Simulation summary

According to DFT (r2SCAN), Mn2RuGa3 (P4/mmm) has a formation energy per atom of -0.23 eV atom⁻¹.

At the PBEsol+DMFT level, NbMnO3 (R-3c) shows a long-time d-shell moment in the paramagnet (maximum over sites) of 4.827 Bohr magnetons and a largest instantaneous d-shell magnetic moment of 4.846 Bohr magnetons.

According to DFT (PBEsol), L12 Rh3V has a D(E) averaged from about 0.2 eV below to about 0.2 eV above E_F of 0.588 states/eV per atom, an average electron speed at the Fermi level of 4.902 10⁵ m/s, an isotropic shear modulus μ (Hill approximation) of 176.4 GPa, a polycrystalline Young's modulus (Hill) of 439.5 GPa, an elastic constant C11 of 456.7 GPa and an elastic constant C12 of 203.1 GPa.

At the PET-OMAD-S (machine-learned potential) level, In2Cu2ZnS5 (P1) (remark: without LO-TO splitting) shows a highest Γ-point phonon frequency of 356 cm⁻¹.